Simulation summary

Within r2SCAN on HSE06 geometries, a pair made of a Ta atom occupying a Hf lattice site and a Sr atom occupying a Hf lattice site (Ta_{Hf}–Sr_{Hf}) in monoclinic HfO2 (P2_1/c, monoclinic) (charge -2, spin 1/2, about C1 symmetry, nucleus: O with 3 Hf at 2.06 to 2.33 Å and 1 Ta at 2.29 Å, 2.29 Å from the atom with the most spin) is found to have a net spin on the atom (in its Voronoi cell) of 0.037 electrons.
A pair made of a Ge atom occupying a Si lattice site and a B atom occupying a Si lattice site (Ge_{Si}–B_{Si}) in 4H-SiC (4H polytype, charge 0, spin 1/2, on the hexagonal site of Si and the hexagonal site of Si, about C1 symmetry, nucleus: Si with 4 C at 1.86 to 1.89 Å, 1.86 Å from the atom with the most spin, the higher in isotropic coupling's size of 2 such) was studied in r2SCAN on HSE06 geometries, where its net spin on the atom (in its Voronoi cell) equals 0.004 electrons.